When Cl⁻ production by DEA to gas-phase GeCl2(C2H4) with GeCl(C2H4) as the neutral fragment is calculated with B2GP-PLYP-D3(BJ)//ωB97X-D3(BJ) (remark: not checked against measurements), the thermochemical threshold at 0 K is 0.14 eV.

We ran DFT (r2SCAN) on the Σ9 (111)/(-1-15)[1-10] asymmetric tilt grain boundary in fcc Au (remark: not checked against measurements) and found that its work of separation of the perfect crystal along the grain boundary planes is 1.98 J/m².